Computed values

derived from HSE06, and from the study of self-trapping (r2SCAN, with the carrier's self-interaction removed), with any spin-orbit correction gives Na12V4O15(O2) (P1) a theoretical energy gap, corrected for any spin-orbit coupling, minus the depth of the self-trapped hole (STH) state measured from the VBM of 2.27 eV.
r2SCAN gives the (0001) surface of FeV3N4 (P-6m2) a work function φ of 5.92 eV.
HSE06 predicts that tetragonal Y3Si6N11 (P4bm, No. 100) has a theoretical lowest direct bandgap of 4.38 eV, a theoretical band gap with SOC of 4.34 eV, a crystallographic density Dx of 4.13 g/cc and a decomposition energy (negative if stable) of -47 meV atom⁻¹.
r2SCAN predicts that a (110) slab of tetragonal Zn2PtO4 (P4122, No. 91) (remark: may be polar) has a surface energy γ of 1.75 J m⁻².